{"compound": "reaction W(CH3)* → W* + CH3* on Si-terminated tetragonal WSi2(112) precovered with 14.5 Si per nm²", "system": "in-plane cell area 1.24 nm²", "method": "r²SCAN+rVV10//rev-vdW-DF2", "remark": "this method puts whole depositions too far uphill; the surface itself rearranges; an adsorbed state may be short-lived; the search may have missed a lower arrangement of the layer", "reaction energy (each species adsorbed separately) [eV]": -1.13}
{"compound": "β-Ga2O3", "space_group": "C2/m", "system": "Hf on Ga's site next to interstitial H, in its lowest form at each charge", "method": "DFT-HSE06", "remark": "not checked against measurements", "relaxation volume (charge 0) [Å³]": 11.9, "slope of the formation energy with tensile biaxial strain in the (001) plane (charge 0) [meV/%]": -232, "slope of the formation energy with tensile strain under uniaxial stress along [100] (charge 0) [meV/%]": -64}
{"compound": "amorphous phase of TiSi2O6", "system": "one H2O molecule, lowest-energy solute site in one amorphous cell, centred 2.09 Å from the nearest atom of the solute-free host, minimum solute–host separation r(H–O) = 1.61 Å", "method": "rev-vdW-DF2 on r²SCAN+rVV10 geometries", "remark": "not checked against measurements; a learned potential made the glass; bonds of the glass change", "solution energy (from the free gas, negative if bound) [eV]": -1.38}
{"compound": "CuCl2 in its bulk form", "space_group": "C2/m", "system": "etch reaction CuCl2(s) + 2 PEt3(g) → CuCl2(PEt3)2(g)", "method": "rev-vdW-DF2//r²SCAN+rVV10", "remark": "only r2SCAN+rVV10 has a lab check's verdict", "overall reaction energy per atom removed [eV]": -1.29}
{"compound": "In2O3 (amorphous)", "system": "H atom (neighbours In at 1.84 Å (which has 4 O), In at 2.18 Å (5 O); nearest O at 2.68 and 2.69 Å) at an O vacancy with one H 2.5 Å away (charge -1; as H on metal; the missing O was bonded to 3 In; the metals nearest to the vacant site are In at 1.7 Å, In at 2.0 Å, In at 2.5 Å, In at 3.3 Å and In at 4.0 Å)", "method": "DFT-r2SCAN", "remark": "such values missed their lab check, which had only other elements; a learned potential made the glass; it may ionize in a larger cell; metals trap two of the electrons, and in HSE06 such forms are almost never as stable as charge +1", "quadrupole coupling C_Q of ²H [MHz]": 0.037, "field-gradient asymmetry η": 0.48}
{"compound": "Mo3Si", "space_group": "Pm-3n", "system": "Sb migration by the vacancy mechanism, on Mo's site, paired with a vacancy of Mo", "method": "DFT-r2SCAN", "remark": "not checked against measurements", "solute-vacancy binding energy (positive if they attract) [eV]": 1.60}
{"compound": "a free-standing (011) film of 8 cation layers cut from monoclinic (P21/c) Hf0.5Zr0.5O2", "system": "Hf and Zr in alternate planes, with 1 NH3 taken up on each face per 38 Å² cell", "method": "r²SCAN+rVV10", "remark": "not checked against measurements; sensitive to the arrangement of H", "spacing between cation layers 7 and 8 (counted from the face with the higher vacuum level) [Å]": 1.412}
{"compound": "In-Ga-Zn oxide (amorphous, 1:1:2 metal atomic ratio)", "system": "O atom (bonded to 2 Ga and 2 Zn at 1.91 to 2.05 Å), quenched structure 7, no defects", "method": "LAK on r²SCAN geometries", "remark": "such values missed their lab check; a learned potential made the glass", "quadrupole coupling C_Q of ¹⁷O [MHz]": -1.11}
{"compound": "amorphous In-Ga-Zn oxide (In:Ga:Zn = 3:2:1)", "system": "O atom (bonded to 2 In, 1 Ga and 1 Zn; 3.86 Å from the defect) at interstitial H (charge +1; as a hydroxyl; nearest metals Ga at 2.4 Å, Ga at 2.6 Å, Ga at 2.6 Å, In at 2.6 Å and In at 2.9 Å)", "method": "DFT-r2SCAN", "remark": "not checked against measurements; a learned potential made the glass; without the cell's charged background, about 0.2 eV higher per unit of positive charge; with the core hole its sign may differ", "initial-state O 1s binding-energy shift (relative to its element's mean in the defect-free film) [eV]": 0.25, "initial-state O 1s binding-energy shift (relative to the same atom without the defect) [eV]": 0.26}
{"compound": "hafnium silicate", "space_group": "I41/amd", "system": "Mn on the Hf site, charge +2, spin 5/2, about Cs symmetry, nucleus: O with 1 Si at 1.64 Å and 1 Hf at 2.15 Å, 2.83 Å from the atom with the most spin, mean of 2 alike", "method": "DFT-HSE06", "principal ¹⁷O hyperfine value (smallest in size) [MHz]": 7.74, "principal ¹⁷O hyperfine value (middle in size) [MHz]": 8.81, "principal ¹⁷O hyperfine value (largest in size) [MHz]": -53.3, "core-polarization part of the isotropic ¹⁷O hyperfine coupling [MHz]": 17.4}
{"compound": "In-Ga-Zn oxide (amorphous, 3:1:1 metal atomic ratio)", "system": "O atom (of a hydroxyl; neighbours In at 2.10 Å (which has 5 O), Zn at 2.24 Å (4 O), In at 2.28 Å (6 O); H at 0.975 Å; 0.97 Å from the defect) at interstitial H (charge -1; as a hydroxyl; nearest metals Ga at 2.5 Å, In at 2.6 Å, In at 2.7 Å, Zn at 2.8 Å and In at 2.8 Å)", "method": "r²SCAN ΔSCF", "remark": "a learned potential made the glass; it may ionize in a larger cell; metals trap two of the electrons, and in HSE06 such forms are almost never as stable as charge +1; without the cell's charged background, about 0.2 eV higher per unit of positive charge", "core-level O 1s binding-energy shift (relative to its element's mean in the defect-free film) [eV]": 0.97}
{"compound": "adsorbate-free α-quartz SiO2(0001) slab capped by siloxane linkages", "system": "reaction SiH2(NEt2)2 → SiH2(NEt2)* + NEt2* (dissociative adsorption), in-plane supercell area of 1.44 nm²", "method": "r²SCAN+rVV10", "remark": "the saddle may be that of another motion", "Si-O distance at the transition state (a bond that the reaction forms) [Å]": 1.68, "N-Si distance at the transition state (a bond that the reaction forms) [Å]": 1.73, "Si-N distance at the transition state (a bond that the reaction breaks) [Å]": 3.81, "O-Si distance at the transition state (a bond that the reaction breaks) [Å]": 2.76}
{"compound": "4H-silicon carbide", "space_group": "P63mc", "system": "defect pair of a Si antisite on the C site and a Si antisite on the C site, 4H polytype, charge +1, spin 1/2, on the hexagonal site of C and the hexagonal site of C, about Cs symmetry, nucleus: Si with 4 C at 1.86 to 1.89 Å, 3.75 Å from the atom with the most spin, mean of 2 alike", "method": "DFT-HSE06", "net spin on the atom (in its Voronoi cell) [electrons]": 0.004, "net p spin on the atom (in its PAW sphere) [electrons]": 0.001, "net d spin on the atom (in its PAW sphere) [electrons]": 0.002}
{"compound": "vanadium aluminum carbide", "space_group": "P63/mmc", "system": "Ag_i migration", "method": "HSE06 on r²SCAN geometries", "remark": "not checked against measurements; a hybrid on so coarse a k-mesh is unreliable in a metal", "migration barrier (within the (001) plane) [eV]": 0.33}
{"compound": "a-InZnO (In:Zn = 2:1)", "system": "In atom (bonded to 5 O at 2.06 to 2.23 Å), quenched structure 7, no defects", "method": "r²SCAN with semicore states", "remark": "such values missed their lab check, which had only other elements; a learned potential made the glass", "quadrupole coupling C_Q of ¹¹⁵In [MHz]": -272}
{"compound": "ordered ZnSe0.25S0.75", "space_group": "P-43m", "system": "interstitial Pd, atomically ordered alloy", "method": "r²SCAN with HSE06 band edges", "remark": "a lower state may be missing; less sure for a partly filled d or f shell; a charge may not be stable; the host's gap may be too narrow", "transition level above valence band (+2/+1) [eV]": 0.28, "transition level below conduction band (+2/+1) [eV]": 2.75}
{"compound": "the reaction Rh(C2H4)2(Cp)* → Rh(C2H4)2* + (Cp)* on Rh(211) precovered with 7.9 O per nm²", "system": "1.78 nm² cell", "method": "RPBE//rev-vdW-DF2", "remark": "the layer rearranges into a higher form than its reference, and a lower one may exist; only an estimate, as no saddle converged", "energy of the transition state relative to the gas-phase reactant [eV]": 2.12}
{"compound": "In-Ga-Zn oxide (amorphous, 4:1:1 metal atomic ratio)", "system": "metal with a share of the trapped electrons at interstitial H (charge -1; with two electrons trapped on metals)", "method": "r²SCAN ΔSCF", "remark": "not checked against measurements; a learned potential made the glass; without the cell's charged background, about 0.2 eV higher per unit of positive charge; some sites may ionize in a larger cell; some sites aren't minima in HSE06; most sites include a lasting rearrangement of the glass; most sites are probably less stable than at charge +1", "core-level In 3d binding-energy shift (relative to its element's mean in the defect-free film, mean over 46 sites where that is In) [eV]": -0.27, "core-level In 3d binding-energy shift (relative to its element's mean in the defect-free film, lowest of 46 sites where that is In) [eV]": -0.92, "core-level In 3d binding-energy shift (relative to its element's mean in the defect-free film, highest of 46 sites where that is In) [eV]": 0.61, "core-level In 3d binding-energy shift (relative to its element's mean in the defect-free film, mean over the 13 sites where it's bonded to 3 O) [eV]": -0.05, "core-level In 3d binding-energy shift (relative to its element's mean in the defect-free film, mean over the 23 sites where it's bonded to 4 O) [eV]": -0.38, "core-level In 3d binding-energy shift (relative to its element's mean in the defect-free film, mean over the 9 sites where it's bonded to 5 O) [eV]": -0.34}
{"compound": "gaseous Mn(SiH3)(CO)5", "system": "name: pentacarbonyl(silyl)manganese", "method": "ωB97M-V//ωB97X-D3(BJ)", "change in the cation's energy on relaxing from the neutral's geometry [eV]": -0.45}
{"compound": "Pt(111)-(2×2) with 0.25 ML of O in fcc sites", "system": "O atom (in CO; bonded to C) of the adsorbed product of the step Ru(dmbd)(CO)3 → Ru(dmbd)(CO)2* + CO* (dmbd = 2,3-dimethylbutadiene), adsorption density 0.94 nm⁻²", "method": "r²SCAN on r²SCAN+rVV10 geometries", "remark": "the program warned about the relaxation's electronic state; the product may have lower forms", "Bader charge of O (ground state) [e]": -1.11, "Bader charge of O (with the core hole, counting its charge) [e]": -0.70, "adsorbate's gain of Bader electrons with the core hole (which overstates the charge transfer)": 0.95}
{"compound": "adsorbate-free bixbyite Y2O3(111)", "system": "etch step *OH + *OH → *O + H2O(g) (H2O forming from OH and a neighbouring OH; once the site has reacted with 2 HBr), simulation cell of 1.94 nm²", "method": "r²SCAN+rVV10", "remark": "the saddle may be that of another motion; so low a frequency is only rough", "lower bound on the transition state's imaginary frequency [cm-1]": 99}
{"compound": "(001)-oriented polar orthorhombic Hf0.5Zr0.5O2 (space group Pca2_1) between short-circuited titanium-terminated TiN(111) electrodes", "system": "8 cation planes thick, ordered alloy, rock-salt TiN strained to fit the film, abrupt single-domain model, polarization counted from cubic fluorite, with W in place of all the outermost cations and 1 O added for each outermost cation at its top interface, polarized toward the top interface", "method": "RPBE on r²SCAN+rVV10 geometries", "remark": "not checked against measurements; sensitive to spin", "out-of-plane electric field in the film (negative if it opposes the polarization) [MV/cm]": 6.6}
{"compound": "the reaction Ru(CH3)Cp(CO)2* → RuCp(CO)2* + CH3* on Ru(0001) precovered with 7.5 CO per nm²", "system": "1.59 nm² cell", "method": "r²SCAN+rVV10//rev-vdW-DF2", "remark": "the same calculation in rev-vdW-DF2 missed its lab check on clean surfaces' barriers", "activation barrier from the adsorbed reactant [eV]": 0.47, "energy of the transition state relative to the gas-phase reactant [eV]": -2.50, "energy of the transition state less that on the clean surface, both relative to the gas [eV]": 0.40}
{"compound": "aqueous cleavage of the Si-H bond of Si(CH3)3-H (a cluster model of hydrogen-rich SiC or SiCO) by F⁻", "system": "3 additional explicit H₂O, etchant at 1 mol L⁻¹, associative reaction path", "method": "LC-ωPBE-D3(BJ)/SMD//B3LYP-D4", "remark": "this method missed its lab check", "Gibbs energy barrier at 25 °C (largest rise from the reactants or any minimum reached first) [kJ/mol]": 115.6, "log10 of the Eyring rate per bond in s⁻¹ (25 °C, 1 mol/L of etchant)": -7.5}
{"compound": "an extra O atom in amorphous Ru80P20", "system": "mean over cells", "method": "DFT-r2SCAN", "remark": "not checked against measurements; a most stable site has a host atom moved to another place, and a lower one may have been missed; a learned potential made the glass", "zero-point correction to the solution energy at the most stable site (from triplet O2 gas) [eV]": 0.04, "zero-point correction to the activation energy of diffusion [eV]": -0.03}
{"compound": "wurtzite aluminum nitride", "system": "defect pair of Zr on the Al site and the N self-interstitial, charge -2, Cs symmetry, atom: the defect's N, with 5 Al, 1 Zr and 3 N as neighbours", "method": "DFT-r2SCAN", "on-site force constant (stiffest axis, with all other atoms held) [eV/Å²]": 31.7, "on-site force constant (middle axis, with all other atoms held) [eV/Å²]": 22.8, "on-site force constant (softest axis, with all other atoms held) [eV/Å²]": 17.3}
{"compound": "bare β-Si3N4 (10-10) surface", "system": "C atom (bonded to 3 H and C; C-C 1.53 Å) of intact adsorbed ZnEt2, adsorption density 0.76 nm⁻²", "method": "r²SCAN+rVV10", "remark": "at best metastable, as a reacted form is lower", "shortest bond length C-H [Å]": 1.09, "longest bond length C-H [Å]": 1.10, "height above the adsorbate-free surface's top heavy atom [Å]": 3.2}
{"compound": "a-InGaO (In:Ga = 1:1)", "system": "O atom (bonded to 3 In and 1 Ga at 1.89 to 2.30 Å), quenched structure 5, no defects", "method": "r²SCAN with semicore states", "remark": "such values missed their lab check; a learned potential made the glass", "quadrupole coupling C_Q of ¹⁷O [MHz]": 2.27}
{"compound": "bare Mo(110) surface", "system": "C atom (in C11H10Co2O5; bonded to O and Co, and to 3 Mo of the surface; one of 4 alike) of the adsorbed product of the step CCTBA → CO* + C11H10Co2O5* (CCTBA dissociates at its Co-C bond), adsorption density 0.89 nm⁻²", "method": "r²SCAN on r²SCAN+rVV10 geometries", "remark": "the product may have lower forms", "Bader charge of C (ground state) [e]": 0.17, "Bader charge of C (with the core hole, counting its charge) [e]": -0.49, "adsorbate's gain of Bader electrons with the core hole (which overstates the charge transfer)": 1.09, "range of the initial-state C 1s shifts over the like atoms (highest less lowest) [eV]": 0.36}
{"compound": "the gas-phase oxidative addition NiCl2 + CH4 → NiH(CH3)Cl2", "method": "PW6B95-D3(BJ)//ωB97X-D3(BJ)", "remark": "the same calculation in ωB97M-V missed its lab check on activation energies", "activation enthalpy at 298 K (from separated reactants, triplet path) [kJ/mol]": 273.7}
{"compound": "the gas-phase protolysis Hf(OH)Cl3 + H2O → Hf(OH)2Cl2 + HCl", "method": "PW6B95-D3(BJ)//ωB97X-D3(BJ)", "remark": "the same calculation in ωB97M-V missed its lab check on transition metals' reaction enthalpies", "reaction enthalpy at 298 K [kJ/mol]": 21.8}
{"compound": "InGaZnO4", "space_group": "P2/m", "system": "Ga on Zn's site next to W on In's site, with its cations ordered, on the In site with 6 O neighbours at a mean 2.19 Å, net spin 1 μB at charge +3 and 2 μB at charge +2", "method": "HISS", "remark": "the pair isn't bound at some charges; the carrier changes its orbital on the way; such barriers missed their lab check, and real ones can be far lower", "Marcus capture barrier (electron capture at charge +3) [eV]": 0.01, "Marcus capture barrier (hole capture at charge +2) [eV]": 0.62}